Calculated properties

Within r2SCAN, tetragonal ordered Cd<sub>0.5</sub>Zn<sub>0.5</sub>O (P-4m2) (remark: without LO-TO splitting) is found to have a maximum zone-center phonon frequency (no LO-TO splitting) of 510 cm-1.
Within r2SCAN, YB2C2 (P4/mbm) is found to have a percent expansion of the a axis for 1% volume expansion of 0.19 and a percent change in lattice parameter c per 1% change in volume of 0.63.
Within r2SCAN, monoclinic Ag<sub>2</sub>BaSSiTe<sub>3</sub> (Cm) (remark: signs depend on the cell's orientation) is found to have a second-order NLO tensor element d<sub>13</sub> of -33.9 pm/V, a second-order NLO tensor element d<sub>31</sub> of -14.2 pm/V, a second-order NLO tensor element d<sub>12</sub> of 10.3 pm/V, a second-order NLO tensor element d<sub>11</sub> of -7.67 pm/V, a second-order NLO tensor element d<sub>33</sub> of -6.95 pm/V and a second-order NLO tensor element d<sub>32</sub> of -4.25 pm/V.
Within HSE06 + SOC, electron carriers in monoclinic PRuS (P2<sub>1</sub>/c) is found to have a (PF/τ)_max (300 K) of 11 ×10¹⁰ W/(m K² s), a (PF/τ)_max (600 K) of 31 ×10¹⁰ W/(m K² s) and a (PF/τ)_max (900 K) of 50 ×10¹⁰ W/(m K² s).
Within HSE06 + SOC, holes in Sr4Bi2S (Cmce) is found to have a thermoelectric power (TEP) at 900 K with doping of 1e+18 per cubic centimetre of 207 μV/K, a thermoelectric power (TEP) at 900 K with doping of 1e+19 per cubic centimetre of 379 μV/K, a thermoelectric power (TEP) at 900 K with doping of 1e+20 per cubic centimetre of 212 μV/K and a thermoelectric power (TEP) at 900 K with doping of 1e+21 per cubic centimetre of 74 μV/K.
orthorhombic AlLa<sub>3</sub>O<sub>6</sub> (Cmc2<sub>1</sub>) was studied in r2SCAN (remark: signs depend on the cell's orientation), where its piezoelectric strain coefficient d<sub>15</sub> equals 4.1 pC/N, its piezoelectric strain coefficient d<sub>24</sub> equals 0.7 pC/N, its piezoelectric strain coefficient d<sub>31</sub> equals -0.9 pC/N, its piezoelectric strain coefficient d<sub>32</sub> equals -2.9 pC/N and its piezoelectric strain coefficient d<sub>33</sub> equals 1.0 pC/N.
Within r²SCAN+rVV10, monoclinic Bi<sub>3</sub>BrSe<sub>4</sub> (C2/m) (at T = 600 K) is found to have a frequency below which phonons contribute 50% of κ<sub>L</sub> in 100 nm grains of 27 cm-1 and a frequency below which phonons contribute 90% of κ<sub>L</sub> in 100 nm grains of 80 cm-1.
Within r2SCAN, SrPtSbO6 (P312) (at 600 K) is found to have a median group velocity v<sub>g</sub> of the heat carriers in the direction of maximum thermal conductivity of 1.9 km/s and a median lifetime of the phonons responsible for heat conduction along the easiest heat-flow direction of 5.4 ps.
orthorhombic FePV (Pnma) was studied in r2SCAN, where its centroid of the V-projected phonon DOS equals 227 cm-1, its centroid of the Fe-projected phonon DOS equals 280 cm-1 and its centroid of the P-projected phonon DOS equals 380 cm-1.
Within HSE06 + SOC, electron carriers in tetragonal OPSbSr<sub>4</sub> (I4mm) is found to have a thermoelectric power (TEP) at 900 K with doping of 1e+18 per cubic centimetre of -506 μV/K, a thermoelectric power (TEP) at 900 K with doping of 1e+19 per cubic centimetre of -311 μV/K and a thermoelectric power (TEP) at 900 K with doping of 1e+20 per cubic centimetre of -140 μV/K.
Electron carriers in monoclinic Ag<sub>3</sub>P<sub>11</sub> (Cm) was studied in r²SCAN + SOC (remark: The undoped crystal's own electrons and holes change the coefficient by 10 μV/K or more up to 10¹⁸ per cm³ at 900 K, and the second set's often at heavier doping and lower temperature too. Those values hang on the gap, and on giving electrons and holes the same relaxation time. r2SCAN usually makes a gap too narrow. HSE06 gives these bands a gap of 1.44 eV), where its thermoelectric power (TEP) at 300 K with doping of 1e+18 per cubic centimetre equals -561 μV/K, its thermoelectric power (TEP) at 300 K with doping of 1e+19 per cubic centimetre equals -364 μV/K, its thermoelectric power (TEP) at 300 K with doping of 1e+20 per cubic centimetre equals -181 μV/K and its thermoelectric power (TEP) at 300 K with doping of 1e+21 per cubic centimetre equals -49 μV/K.
Within r2SCAN, tetragonal CuGaSe<sub>4</sub>Si (I-4) (remark: signs depend on the cell's orientation) is found to have a second-order NLO tensor element d<sub>14</sub> of 32.1 pm/V and a second-order NLO tensor element d<sub>31</sub> of 31.2 pm/V.
Electrons in ScO2 (C2/m) was studied in HSE06 + SOC, where its thermoelectric power (TEP) at 300 K with doping of 1e+18 per cubic centimetre equals -671 μV/K, its thermoelectric power (TEP) at 300 K with doping of 1e+19 per cubic centimetre equals -473 μV/K, its thermoelectric power (TEP) at 300 K with doping of 1e+20 per cubic centimetre equals -277 μV/K and its thermoelectric power (TEP) at 300 K with doping of 1e+21 per cubic centimetre equals -99 μV/K.
Electrons in BaZr(AsO4)2 (C2/m) was studied in r²SCAN + SOC, where its thermoelectric power (TEP) at 600 K with doping of 1e+18 per cubic centimetre equals -632 μV/K, its thermoelectric power (TEP) at 600 K with doping of 1e+19 per cubic centimetre equals -433 μV/K, its thermoelectric power (TEP) at 600 K with doping of 1e+20 per cubic centimetre equals -235 μV/K and its thermoelectric power (TEP) at 600 K with doping of 1e+21 per cubic centimetre equals -60 μV/K.
tetragonal CoF<sub>4</sub>Rb<sub>2</sub> (I4/mmm) was studied in r²SCAN+U, where its centroid of the Rb-projected phonon DOS equals 92 cm-1, its centroid of the Co-projected phonon DOS equals 221 cm-1 and its centroid of the F-projected phonon DOS equals 239 cm-1.
Within r2SCAN, orthorhombic HfIn<sub>2</sub>O<sub>5</sub> (Pnma) (at T = 300 K) is found to have a third- to second-order force ratio F<sub>3</sub>/F<sub>2</sub> in percent at classical thermal displacements of 15, a percentage contribution of four-phonon processes to the scattering of heat-carrying phonons of 11 and a 100 × κ<sub>C</sub>/(κ<sub>P</sub> + κ<sub>C</sub>) of 26.
Within r2SCAN, orthorhombic InP<sub>3</sub>Si (Pnma) (at T = 600 K) is found to have a frequency below which phonons contribute 50% of κ<sub>L</sub> in 100 nm grains of 100 cm-1 and a frequency below which phonons contribute 90% of κ<sub>L</sub> in 100 nm grains of 243 cm-1.
tetragonal Ga<sub>3</sub>Rb (I-4m2) was studied in r2SCAN, where its optical dielectric constant equals 25.7, its ionic contribution to the dielectric constant equals 3.13, its refractive index equals 5.07, its birefringence magnitude equals 0.814, its below-bandgap Fresnel reflectance equals 0.449 and its electronic polarisability equals 21.0 Å³ per formula unit.
Within r²SCAN + SOC, electrons in Sr5Sn2P6 (Pbam) (remark: The undoped crystal's own electrons and holes change the coefficient by 10 μV/K or more up to 10¹⁸ per cm³ at 900 K, and the second set's often at heavier doping and lower temperature too. Those values hang on the gap, and on giving electrons and holes the same relaxation time. r2SCAN usually makes a gap too narrow. HSE06 gives these bands a gap of 1.02 eV) is found to have a peak relaxation-time-normalized power factor at 300 K with S at least 100 μV K⁻¹ in absolute value of 2.6 ×10¹⁰ W/(m K² s) and a peak relaxation-time-normalized power factor at 600 K with S at least 100 μV K⁻¹ in absolute value of 14 ×10¹⁰ W/(m K² s).
Within r²SCAN+rVV10, monoclinic Cs<sub>2</sub>Li<sub>2</sub>Te<sub>4</sub>Th (C2/m) (at T = 300 K) is found to have a median heat-carrier MFP of 17 nm, a median group velocity of heat-carrying phonons of 1.4 km/s and a median heat-carrier lifetime of 12 ps.
Electron carriers in cubic ordered Mg<sub>0.25</sub>Zn<sub>0.75</sub>S (P-43m) was studied in r²SCAN + SOC, where its (PF/τ)_max (300 K) equals 1.9 ×10¹⁰ W/(m K² s), its (PF/τ)_max (600 K) equals 5.2 ×10¹⁰ W/(m K² s) and its (PF/τ)_max (900 K) equals 9.2 ×10¹⁰ W/(m K² s).
Within HSE06 + SOC, MgTiIrGa (F-43m) is found to have a n<sub>i</sub> at 900 K of 7e+16 per cm³.
Within r²SCAN + SOC, RuMo2Se4 (P-1) (remark: The undoped crystal's own electrons and holes change the coefficient by 10 μV/K or more up to 10¹⁸ per cm³ at 600 K and up to 10¹⁹ at 900 K, and the second set's often at heavier doping and lower temperature too. Those values, of which some even have their sign reversed, hang on the gap, and on giving electrons and holes the same relaxation time. r2SCAN usually makes a gap too narrow. HSE06 gives these bands a gap of 0.85 eV) is found to have an undoped σ/τ along the least conducting axis at 300 K of 2.5e-05 ×10¹⁸ per Ω m s, an undoped σ/τ along the least conducting axis at 600 K of 0.014 ×10¹⁸ per Ω m s and an undoped σ/τ along the least conducting axis at 900 K of 0.16 ×10¹⁸ per Ω m s.
Within r2SCAN, rhombohedral Bi<sub>2</sub>CaO<sub>6</sub>Pt (R3) is found to have an ω<sub>LO</sub>,max of 666 cm-1.